interfacial H interstitial, PtSi(110) on Si₀.₅Ge₀.₅(111), impurity sheet density 0.63×10¹⁴ cm⁻² | DFT-r2SCAN (remark: another sort of site lies lower; the Fermi level reaches a band edge; an idealized interface; this method failed its lab check) | n-SBH shift relative to the undoped interface 0.00 eV